Calculated properties

Within r2SCAN, La2NiGe3 in Fmmm is found to have an average interband contribution to Im(ε) in the 800–2500 nm range of 22.
Within r2SCAN, Hf3Zr3ZnBi2 in P-62m is found to have an average interband contribution to Im(ε) in the 800–2500 nm range of 27.
BaCa2Pt2 in I4/mmm was studied in r2SCAN, where its average interband contribution to Im(ε) in the 800–2500 nm range equals 26.
Y2RuCuC in P4/mmm was studied in r2SCAN, where its average interband contribution to Im(ε) in the 800–2500 nm range equals 22.
CaMg4Ge3 in P4/mmm was studied in r2SCAN, where its average interband contribution to Im(ε) in the 800–2500 nm range equals 3.4.
Within r2SCAN, MnFeIr4Ga2 in P4/mmm is found to have an average interband contribution to Im(ε) in the 800–2500 nm range of 17.
Ca5Si7 in P-62m was studied in r2SCAN, where its average interband contribution to Im(ε) in the 800–2500 nm range equals 17.
Within r2SCAN, Zr3C2As in P6_3/mmc is found to have an average interband contribution to Im(ε) in the 800–2500 nm range of 13.